We ran GGA-PBEsol on a (100) slab of Ni4Pd2Fe (No. 12) (film 12.7 angstroms in thickness) and found that its workfunction is 4.79 eV.
We ran GGA-PBEsol on a (010) slab of PdTiSi2 (No. 11) (film 3.5 angstroms in thickness) and found that its workfunction is 4.60 eV.
We ran PBE+rVV10L on a (100) slab of MoTi (No. 65) (film 14.3 angstroms in thickness) and found that its workfunction is 3.81 eV.
We ran GGA-PBE on a (111) surface slab of SnNb3 (t ≈ 7 Å, outermost Sn atoms replaced with Ga) and found that its workfunction is 4.78 eV.
When a (100) surface slab of NbTiO4 (~10 Å slab cut parallel to {110} of the tetragonal parent structure, with S occupying the outermost O sites) is calculated with GGA-PBE, the workfunction is 5.27 eV.
In experiments on PtSi (Pnma), the work function is 5.4 eV (approximate mid-value of reported values). We ran r²SCAN on a (001) slab of orthorhombic PtSi (No. 62) (film 8.9 angstroms in thickness) and found that its workfunction is 4.92 eV.
When an isolated sheet of SnTa2Se6 (No. 12) (2L) is calculated with PBE+D3(BJ), the workfunction is 5.16 eV.
When a (11-20) slab of ordered Hf0.5Zr0.5N (No. 187) (film 6.3 angstroms in thickness) is calculated with GGA-PBE, the workfunction is 3.80 eV.
We ran rSCAN on a (110) slab of BaGe5 (No. 74) (film 8.4 angstroms in thickness) and found that its workfunction is 4.13 eV.
Experimentally, HfO2 (phase not stated) has a work function of 2.82 eV (apparent (Richardson) work function, above 1500 K, thermionic emission). We ran GGA-PBE on a (110) slab of rutile HfO2 (No. 136) (film 3.5 angstroms in thickness) and found that its workfunction is 5.84 eV.
When the (001) surface of RuRh (C2/m) (12.3 Å film) is calculated with r²SCAN, the workfunction is 5.00 eV.
We ran vdW-DF2 on a (010) slab of NiPdSi2 (No. 31) (film 10.7 angstroms in thickness) and found that its workfunction is 4.76 eV.
When a (100) slab of NiBaS2 (No. 129) (film 10.8 angstroms in thickness) is calculated with vdW-DF-cx, the workfunction is 4.02 eV.
When an isolated sheet of GeGa2Te4 is calculated with GGA-PBE (remark: doubtful), the workfunction is 4.06 eV.
As measured, the (001) surface of Cu (Fm-3m) has a work function of 4.59 eV (fcc, single crystal, (001) face). We ran r2SCAN+D3(BJ) on a (001) slab of fcc Cu (film 5.3 angstroms in thickness) and found that its workfunction is 4.65 eV.
We ran GGA-PBEsol on a (110) slab of CrTiN2 (No. 123) (film 4.2 angstroms in thickness) and found that its workfunction is 3.36 eV.
When the (010) surface of FeB4 (Pnnm) (5.3 Å film) is calculated with WC, the workfunction is 5.89 eV.
When Lu (hcp, P63/mmc) is measured, the work function is 3.3 eV. When a (0001) slab of Lu (No. 194) (film 13.4 angstroms in thickness) is calculated with GGA-PBEsol, the workfunction is 3.41 eV.
We ran GGA-PBE on a (100) slab of ordered W0.5Mo0.5N (No. 44) (film 5.7 angstroms in thickness) and found that its workfunction is 4.43 eV.
We ran GGA-PBEsol on a (10-11) slab of AgAu (No. 166) (film 5.0 angstroms in thickness) and found that its workfunction is 5.08 eV.
When NiSi (Pnma) is measured, the work function is 4.82 eV. We ran DFT-LDA on a (010) slab of NiSi (No. 59) (film 9.8 angstroms in thickness) and found that its workfunction is 4.92 eV.
When a (100) slab of WTa (No. 65) (film 4.8 angstroms in thickness) is calculated with r²SCAN, the workfunction is 3.63 eV.
We ran DFT-LDA on a (111) surface slab of Co3Ti (thickness t ≈ 8 Å) and found that its workfunction is 5.09 eV.
We ran GGA-PBE on a (100) slab of Ni2GeNb (No. 59) (film 6.0 angstroms in thickness) and found that its workfunction is 4.56 eV.
We ran GGA-PBE on the (11-20) surface of HfTaN2 (P-6m2) (6.1 Å film) and found that its workfunction is 4.02 eV.
Experimentally, Ag (Fm-3m) has a work function of 4.7 eV (mean of literature values). We ran GGA-PBE on a (0001) slab of 4H-Ag (No. 194) (film 4.8 angstroms in thickness) and found that its workfunction is 4.57 eV.
When a (0001) slab of Cu2Co (No. 164) (film 19.0 angstroms in thickness) is calculated with GGA-PBE, the workfunction is 4.87 eV.
When a (111) slab of L12 MnNi3 (film 8.1 angstroms in thickness) is calculated with GGA-PBE, the workfunction is 4.81 eV.
When the (101) surface of LaFe2P2 (I4/mmm) (7.1 Å film) is calculated with GGA-PBEsol (remark: doubtful), the workfunction is 4.61 eV.
When an isolated sheet of ordered Ta0.25Nb0.75S2 is calculated with DFT-LDA, the workfunction is 6.32 eV.
We ran GGA-PBE on a (111) surface slab of Ti2Ni (thickness t ≈ 10 Å) and found that its workfunction is 2.96 eV.
We ran AM05 on the (11-20) surface of CaMg (R-3m) (14.8 Å film) and found that its workfunction is 1.76 eV.